First-principles data

KAgSn2I6 in R3, rhombohedral; r²SCAN+rVV10; energy above the hull (EAH): 47 meV atom⁻¹; cohesion energy: 2.64 eV per atom; density ρ: 4.76 g cm⁻³; SOC-corrected formation energy: -0.644 eV per atom
C7H3NO4Pb in P2_1/c, monoclinic; r²SCAN+rVV10; elastic stiffness constant C46: 4.4 GPa
Ni3Cu in I4/mmm, tetragonal; r²SCAN; unscreened free-carrier plasma energy ħω_p: 5.57 eV; smallest principal Drude plasma energy ħω_p: 5.36 eV; plasmonic quality factor −ε_1/ε_2 at 633 nm: 0.76; solar absorptivity of the opaque material: 27 %; luminous transmittance of a 10 nm thick film: 25 %; avg. Im ε_inter for λ from 800 to 2500 nm: 43
Sb2OF8 in C2/m, monoclinic; HSE; calculated smallest direct gap: 4.30 eV; calculated band gap with SOC: 4.31 eV; calculated minimum direct band gap with spin-orbit coupling: 4.31 eV